compound; symmetry; system; functional; remark; result
PbClBr; No. 62; (110) face, thickness t = 7.8 Å; BLYP; doubtful: it includes the strain energy of another functional's geometry; surface energy σ 0.02 J m⁻²
Cs₃H₂F; No. 71; -; DFT (PBEsol); -; softest optical mode frequency at q = 0 (negative if unstable) 38.21 cm⁻¹
YZrZn₂; No. 225; La at the Y position, 1/8 substitution; DFT (PBEsol); -; ΔE_sub 0.56 eV
CaYAuSn; F-43m; -; DFT-LDA; -; "electronic DOS in a window of about ±0.2 eV centered on the Fermi energy 0.400 states/eV per atom; mean Fermi speed 4.589 10⁵ m/s"